The (0001) surface plane of titanium tantalum gold boride (Ti₂TaAu₂B₄) in P3̄m1 was studied in r2SCAN, where its γ_surf equals 0.97 J m-2.
Within r2SCAN+U, the (1 2 0) surface plane of zinc nickel oxide (ZnNi₉O₁₀) in P1̄ is found to have a γ_surf of 1.10 J m-2.
The (1 3 2) surface plane of manganese osmium silicide (Mn₂Os₃Si) in Cmcm was studied in r2SCAN, where its γ_surf equals 2.70 J m-2.
The (101̄1) surface plane of N3 Sc4 Si1 in P6₃/mmc was studied in r2SCAN+rVV10, where its γ_surf equals 1.92 J m-2.
The (0 1 0) surface plane of cesium indium aluminum telluride (Cs₄In₃AlTe₈) in Cc was studied in r2SCAN+rVV10, where its γ_surf equals 0.38 J m-2.
The (1 0 0) surface plane of magnesium indium chromium nitride (Mg₃In₃₆CrN₄₀) in Pm (ISPIN = 1) was studied in r2SCAN, where its γ_surf equals 1.02 J m-2.
The (1 0 0) surface plane of hafnium palladium germanide (HfPdGe) in F4̄3m was studied in r2SCAN (remark: may be polar), where its γ_surf equals 1.97 J m-2.
The (112) surface of Ca2MnSnO6 in P21/c was studied in r2SCAN+U, where its γ_surf equals 1.40 J m-2.
Within r2SCAN, the (1 1 0) surface plane of aluminum oxyfluoride (AlOF) in Pnma is found to have a γ_surf of 1.28 J m-2.
Within r2SCAN, the (221) surface of TaGe in P213 is found to have a γ_surf of 2.09 J m-2.
The (2 1 0) surface plane of MgTaIrZn intermetallic in F4̄3m was studied in r2SCAN (remark: may be polar), where its γ_surf equals 2.11 J m-2.
Within r2SCAN+rVV10, the (1 1 1̄) surface plane of B7 F64 Fe1 Sb8 in Cm is found to have a γ_surf of 0.14 J m-2.
The (112̄0) surface plane of LaPt₃Au₂ intermetallic in R3m was studied in LDA, where its γ_surf equals 1.64 J m-2.
Within r2SCAN+U, the (0 1 1) surface plane of nickel nitrate (Ni(NO₃)₂) in P2₁/c is found to have a γ_surf of 0.36 J m-2.
Within r2SCAN, the (001) surface of ScHf3C4 in P21/m is found to have a γ_surf of 1.66 J m-2.
The (110) surface of VGaGe in Fdd2 was studied in r2SCAN, where its γ_surf equals 1.40 J m-2.
Within r2SCAN, the (103) surface of Ta3WNi2N in I41/amd (no spin) is found to have a γ_surf of 3.09 J m-2.
The (001) surface of AgZnTe2 in I-42d was studied in r2SCAN, where its γ_surf equals 0.22 J m-2.
The (21-30) surface of GaAl7Sb8 in P3m1 was studied in r2SCAN, where its γ_surf equals 0.58 J m-2.
The (011̄5) surface plane of B2 C1 Zr2 in R3̄m was studied in r2SCAN, where its γ_surf equals 2.29 J m-2.
Within r2SCAN+rVV10, the (1 1 0) surface plane of zinc nitride fluoride (Zn₂NF) in I4̄2d is found to have a γ_surf of 1.19 J m-2.
The (1 0 1) surface plane of HfGa intermetallic in Cmcm was studied in r2SCAN, where its γ_surf equals 1.76 J m-2.
Within r2SCAN, the (0001) surface plane of Ac6 P5 Rb1 Te2 in P6₃/mmc is found to have a γ_surf of 0.41 J m-2.
The (2 1 1) surface plane of lutetium rhodium germanide (Lu₄Rh₇Ge₆) in Im3̄m was studied in r2SCAN, where its γ_surf equals 1.75 J m-2.
Within r2SCAN, the (210) surface of HfTi3Si4 in Pm is found to have a γ_surf of 1.58 J m-2.
Within r2SCAN, the (1 0 1) surface plane of calcium molybdenum oxide (CaMoO₃) in Pnma is found to have a γ_surf of 1.35 J m-2.
The (10-13) surface of LiPtSb2 in P-3m1 was studied in r2SCAN, where its γ_surf equals 0.61 J m-2.
Within r2SCAN, the (1 0 1) surface plane of zirconium gallium aluminum germanide (ZrGaAlGe) in I4̄m2 is found to have a γ_surf of 1.09 J m-2.
Within r2SCAN, the (1 1 0) surface plane of Sc₅Pt₂In₄ intermetallic in Pbam is found to have a γ_surf of 1.41 J m-2.
The (1 0 0) surface plane of Al1 Fe2 Mn2 Si1 V1 W1 in P4̄m2 (ISPIN = 1) was studied in r2SCAN, where its γ_surf equals 3.21 J m-2.
Within r2SCAN+rVV10, the (0 1 0) surface plane of As4 S3 Se3 in Cm is found to have a γ_surf of 0.51 J m-2.
The (112̄1) surface plane of Ga1 In1 O6 Te1 in P321 was studied in r2SCAN (remark: may be polar), where its γ_surf equals 1.52 J m-2.